[PBE+D3(BJ)] SSeV in No. 156, 2D sheet, 3 layers: mean distance to the nearest neighbour = 2.381 Å, height between the outermost atoms = 14.57 Å, mean spacing of the layers = 5.712 Å
[LDA] CN7Si6 in No. 147, far pair (remark: doubtful: the moment doesn't fit the electron count, so bands are partly filled on this k-mesh): calculated widest gap near the Fermi level = 2.898 eV, calculated gap between filled and empty levels = 0.000 eV